Compound; Symmetry; Functional; Result
Bi4Co2O9; P1, no. 1; DFT (r2SCAN); "mass density 7.79 g/cm³; formation energy with respect to competing phases 117 meV/atom; cohesive energy per atom 4.12 eV per atom"
Hg2Os2O7; Fd-3m; DFT (r2SCAN); "mass density 10.91 g/cm³; formation energy with respect to competing phases -49 meV/atom; cohesive energy per atom 4.27 eV per atom"
ZnGa2As2; P3, no. 143; r2SCAN+rVV10; "mass density 5.59 g/cm³; formation energy with respect to competing phases 55 meV/atom; cohesive energy per atom 3.07 eV per atom; DOS(EF) 0.11 per eV per atom"
TiW4SiB2; I4/mcm; DFT (r2SCAN); "mass density 13.87 g/cm³; formation energy with respect to competing phases -16 meV/atom; cohesive energy per atom 7.19 eV per atom; DOS(EF) 0.34 per eV per atom"
NiOsO3(OH); Pm; r2SCAN+U; "mass density 8.01 g/cm³; DOS(EF) 0.153 per eV per atom"
Al2TiS4; P31m, no. 157; r2SCAN+rVV10; "mass density 2.76 g/cm³; formation energy with respect to competing phases 82 meV/atom; cohesive energy per atom 4.83 eV per atom"
AcCoO3; R-3c, no. 167; DFT (r2SCAN); "mass density 9.31 g/cm³; cohesive energy per atom 5.89 eV per atom"
FeVO3; C2, no. 5; r2SCAN+U; "mass density 5.06 g/cm³; formation energy with respect to competing phases 20 meV/atom"
La2BiS5; P2_1/c, no. 14; r2SCAN+rVV10; "mass density 5.28 g/cm³; formation energy with respect to competing phases 80 meV/atom; cohesive energy per atom 4.98 eV per atom"
Bi2ZnFeTe5; P2/c, no. 13; r2SCAN+rVV10; "mass density 6.84 g/cm³; formation energy with respect to competing phases 45 meV/atom; cohesive energy per atom 2.94 eV per atom"
Y2Cr3Si4; Cmcm, no. 63; DFT (r2SCAN); "mass density 4.77 g/cm³; formation energy with respect to competing phases 8 meV/atom; cohesive energy per atom 4.73 eV per atom; DOS(EF) 0.29 per eV per atom"
NbPd3Te3; P2_1/m, no. 11; r2SCAN+rVV10; "mass density 8.63 g/cm³; formation energy with respect to competing phases 90 meV/atom; cohesive energy per atom 4.32 eV per atom; DOS(EF) 0.39 per eV per atom"